Calculated properties

Calculations on an ordered monolayer of the phosphonic acid C11H26NO3P (R-PO(OH)2 → RPO3H* + H*, R = 11-aminoundecyl, H* on a surface anion) on unpassivated (10-10) face of wurtzite ZnO (2.98 molecules per nm², 1 per cell) with rev-vdW-DF2 (remark: this kind of calculation missed its lab check; such tilts were far too large) yield a polar angle of the tail axis measured from the substrate normal of 55 °.